Calculated properties

tetragonal ZrPd$_2$In (110) in P4/mmm, #123, slab thickness = 4.8 Å by r2SCAN meta-GGA → work function φ 4.1 eV
triclinic MnHgC$_4$N$_4$Se$_4$ in P1, #1, point defect $\mathrm{P_{Se}}$, 1 out of 8 by LC-ωPBE → largest atomic spin magnetic moment 4.207 μB
orthorhombic Sc$_5$Si$_2$Sb in Fmmm, #69, point defect $\mathrm{Hf_{Sc}}$ (9-fold site), 1 out of 20 by HSE06 hybrid DFT → energy of substitution 0.4 eV
orthorhombic Ti$_3$Zn$_2$Ga in Cmmm, #65 by GGA-PBEsol (remark: without LO-TO splitting) → ω$_{max}$(Γ) 276 cm-1
monoclinic MoGe$_{11}$N$_{16}$ in P2/m, #10 by r2SCAN meta-GGA → largest atomic spin magnetic moment 1.237 μB
TaMoCuAl8 in Cm, neutral Al vacancy (next to 8 Al, 2 Mo and 2 Ta), 33-atom cell by r2SCAN meta-GGA (remark: doubtful: the average over energy may be far from the value at the Fermi level itself, and can even change the other way) → density of states within about 0.4 eV of the Fermi energy 0.296 states/eV per atom
tetragonal CoCu$_3$Al$_4$ (110) in P4/mmm, #123, slab thickness = 10.3 Å by GGA-PBEsol → net magnetization 0.0 Bohr magnetons per atom
rhombohedral Mg$_3$Zn$_4$O$_7$ in R3, #146, neutral point defect $\mathrm{V_{Mg}}$, supercell of 28 atoms by r2SCAN meta-GGA → mean outward displacement of first-shell atoms from the defect site 0.222 Å, largest displacement of a host atom 0.227 Å
HgZn2S3 in Imm2, (100) surface, 5.8 Å film by GGA-PBEsol → IP 5.9 eV
Sn2S3Se in P3m1, neutral Se vacancy, 24-atom cell, from the pure elements by PBEsol+D3 (remark: doubtful: it includes the strain energy of another functional's geometry) → formation energy 1.6 eV
orthorhombic CuSbS (010) in Pnma, #62, slab thickness = 5.9 Å by PBEsol+D3(BJ) (remark: doubtful: it includes the strain energy of another functional's geometry) → specific surface energy 0.7 J/m²
orthorhombic CrAl$_2$ in Cmcm, #63, point defect $\mathrm{Sn_{Al}}$ (next to 8 Al and 6 Cr), 1 out of 32 by GGA-PBEsol → density of states within about 0.4 eV of the Fermi energy 0.509 states/eV per atom, spin polarisation of the electronic states near the Fermi level 0.92 %, net magnetic moment of the simulation cell (spin only) 0.412 μB, largest atomic spin magnetic moment 1.839 μB
tetragonal SrMgHfPt$_2$ in I$\bar{4}$m2, #119 by PET-OMAD-S (machine-learned potential) → elastic tensor component C$_{44}$ 28.47 GPa, Poisson's ratio from the Hill-averaged bulk and shear moduli 0.348, longitudinal sound velocity v$_l$ (polycrystalline) 3.592 km s⁻¹, speed of sound (shear waves, polycrystal) 1.736 km s⁻¹, θ$_D$ from elastic constants 207.5 K
hexagonal FrZnAs (11$\bar{2}$0) in P$\bar{6}$m2, #187, slab thickness = 4.2 Å by r2SCAN meta-GGA → IP 3.0 eV
monoclinic Ta$_2$Mo$_2$C$_3$ in C2/m, #12 by r²SCAN+D3(BJ) → density of states within about 0.2 eV of the Fermi energy 0.375 states/eV per atom
rhombohedral Zn$_6$SSe$_5$ in R3, #146, point defect $\mathrm{Ga_{Zn}}$ (site 4 of 4), 1 out of 24 by GGA-PBEsol (remark: doubtful) → net magnetic moment of the simulation cell (spin only) 0.250 μB, largest atomic spin magnetic moment 0.058 μB
SiSb2Te4 in R-3m by r²SCAN+rVV10 → formation enthalpy 0.0 eV atom⁻¹
Nb7Ir6 in R-3m, neutral N interstitial, 52-atom cell by GGA-PBEsol → density of states within about 0.4 eV of the Fermi energy 0.799 states/eV per atom
cubic Hf$_2$MoPd (110) in Fm$\bar{3}$m, #225, slab thickness = 11.5 Å by PET-MAD-S 1.6 (machine-learned potential) → specific surface energy 2.4 J/m²
monoclinic ordered AlP$_{0.8}$Sb$_{0.2}$ in Cm, #8, neutral point defect $\mathrm{V_{Al}}$ (site 3 of 5), vs. pure elements, 50 atoms/cell by MACE-MPA-0 (machine-learned potential) → formation energy 2.8 eV
orthorhombic Mg$_5$VRh$_6$ in Cmmm, #65 by r2SCAN meta-GGA → density of states within about 0.4 eV of the Fermi energy 0.448 states/eV per atom
trigonal La$_2$AgIn$_3$ (11$\bar{2}$0) in P3m1, #156, slab thickness = 4.9 Å by HSE06 hybrid DFT → density of states within about 0.2 eV of the Fermi energy 0.720 states/eV per atom
hexagonal HfRh$_3$Ge$_2$ in P6$_3$/mmc, #194, neutral point defect $\mathrm{Hf_{Rh}}$ (14-fold site), supercell of 36 atoms by r2SCAN meta-GGA → density of states within about 0.4 eV of the Fermi energy 0.380 states/eV per atom
rhombohedral ordered Zr$_{0.5}$Ti$_{0.5}$As in R3m, #160 by r2SCAN meta-GGA → density of states within about 0.2 eV of the Fermi energy 0.289 states/eV per atom, average band velocity magnitude at E$_F$ 2.725 10⁵ m/s
hexagonal Ti$_3$C$_2$Si in P6$_3$/mmc, #194 by r²SCAN+rVV10 → density of states within about 0.4 eV of the Fermi energy 0.294 states/eV per atom
Sr3Zn2Sn4 in C2/m, (110) surface, 8.7 Å film by GGA-PBEsol → work function φ 3.2 eV
hexagonal Ta$_4$AuC$_2$As (11$\bar{2}$0) in P$\bar{6}$m2, #187, slab thickness = 8.1 Å by GGA-PBEsol → work function φ 4.2 eV
tetragonal Y$_6$Sn$_3$N$_2$ in I4/mmm, #139 by SevenNet-0 (machine-learned potential) → shear modulus (VRH average) 18.78 GPa, Young's modulus (Voigt–Reuss–Hill average) 51.73 GPa, elastic tensor component C$_{11}$ 103.9 GPa, elastic tensor component C$_{12}$ 70.43 GPa, elastic tensor component C$_{13}$ 46.96 GPa, elastic tensor component C$_{33}$ 98.49 GPa
Ni2AuCu in P4mm, (110) surface, 5.7 Å film by BEEF-vdW → net magnetization 0.3 Bohr magnetons per atom
rhombohedral MoBiF$_6$ in R$\bar{3}$, #148, neutral point defect $\mathrm{Mo_{Bi}}$, vs. pure elements, 32 atoms/cell by GGA-PBEsol → formation energy 1.4 eV
trigonal ordered Cd$_{0.5}$Hg$_{0.5}$Te (11$\bar{2}$0) in P3m1, #156, slab thickness = 4.6 Å by r2SCAN meta-GGA → calculated direct band gap 2.193 eV
FeCo2Ga in Fm-3m by optB86b-vdW+SOC → density of states within about 0.4 eV of the Fermi energy 0.549 states/eV per atom, largest atomic spin magnetic moment 2.716 μB, maximum magnitude of the site-projected orbital moment 0.053 μB